DFT results

compound  case  method  remark  Bader effective charge of copper in the ground state [e]  Bader charge of Cu with the core hole (hole charge included) [e]  range of initial-state Cu 2p3/2 core-level shifts among like atoms (max − min) [eV]
bare Cu(111)  surface Cu atom (bonded to H and 9 Cu; level with the adsorbate-free surface's top heavy atom; one of 2 alike) beside reacted AlH3(NEtMe2) (split into C4H13AlN (on Cu) and H (on Cu)), coverage 1.14 per nm²  r2SCAN on r2SCAN+rVV10 geometries  other products may be lower  0.07  0.56  0.08